DFT results

formula  system  method  remark  nonradiative electron capture barrier in the Marcus approximation, charge state 0 before capture [eV]
bixbyite In₂O₃  F in an interstitial position, spin-polarized, total moment 1 μB at charge state 0 and 0 μB at charge state -1  HSE06  one vibration describes it poorly; from an extrapolated curve; such barriers missed their lab check, and real ones can be far lower  0.00